Simulation summary

amorphous InGaZnO$_4$ with a low mass density of 4.75 g cm⁻³, In atom (bonded to 5 O at 2.08 to 2.23 Å), defect-free, quenched sample 5
functional: LAK on r2SCAN geometries
remark: such values missed their lab check, which had only other elements; a learned potential made the glass
quadrupole coupling C_Q of ¹¹⁵In: 323 MHz

amorphous In-Ga-Zn-O (In:Ga:Zn = 2:1:1), In atom (bonded to 6 O at 2.13 to 2.33 Å), defect-free, quenched sample 5
functional: DFT-r2SCAN
remark: such values missed their lab check, which had only other elements; a learned potential made the glass
quadrupole coupling C_Q of ¹¹⁵In: -135 MHz
field-gradient asymmetry η: 0.65